First-principles data

Within transition-state theory on HSE06-D3(BJ)//r²SCAN+rVV10, tetrakis(dimethylamido)hafnium adsorbed on a full inhibitor layer of acetic acid (bound by AcOH + OH* → C2H3O2* + H2O; 3.9 per nm²) on a-Ta₂O₅ (4.7 OH/nm²) (surface cell area 1.27 nm², p = 10 Pa) (remark: not checked against measurements; one patch of a glass that a learned potential made; the slab has a lower form; with estimated vibrations) is found to have a log10(equilibrium coverage) of the molecularly adsorbed species at 250 °C, as a fraction of sites and with reactions neglected of -10.9.